Calculated properties

Hg4MgS5 (space group I-4m2, tetragonal), H at an interstitial site by a hydrogen-like model (on r2SCAN+rVV10's band mass) (remark: a hydrogen-like estimate) => deepest defect level measured from the nearest band edge 0.01 eV, donor ionization energy ΔED from the conduction band edge 0.01 eV
Y2CaO4 (space group Fd-3m, cubic), Ho at an interstitial site by r2SCAN, against HSE06's band edges => deepest defect level measured from the nearest band edge 0.93 eV
3R-molybdenum diselenide, Zr substituting for Mo by r2SCAN+rVV10, against HSE06's band edges => deepest defect level measured from the nearest band edge 0.67 eV
SrCa2O3 (space group P-3m1), interstitial Cu by r2SCAN, against HSE06's band edges => deepest defect level measured from the nearest band edge 1.17 eV